Computed values

When Cd<sub>2</sub>OS(110) surface (Cmc2<sub>1</sub>, no. 36) (7.0 Å slab) is calculated with HSE06, the mean distance to the nearest neighbour is 2.210 Å, the distance between the film's outermost nuclei is 6.712 Å and the shortest distance between two atoms is 2.079 Å. We ran r²SCAN on the (101) surface of Hf2Ti4In2C (I4/mmm) (9.8 Å film) and found that its mean distance to the nearest neighbour is 2.318 Å, its distance between the film's outermost nuclei is 7.943 Å and its shortest distance between two atoms is 2.074 Å. When SrAgVTe<sub>3</sub>(100) surface (P2<sub>1</sub>/m, no. 11) (7.6 Å slab) is calculated with r²SCAN, the mean distance to the nearest neighbour is 2.804 Å, the distance between the film's outermost nuclei is 6.507 Å and the shortest distance between two atoms is 2.709 Å. We ran r²SCAN on Ni<sub>6</sub>Zn<sub>2</sub>N(111) surface (Fm-3m, no. 225) (12.5 Å slab) and found that its mean distance to the nearest neighbour is 2.000 Å, its distance between the film's outermost nuclei is 10.79 Å and its shortest distance between two atoms is 1.818 Å.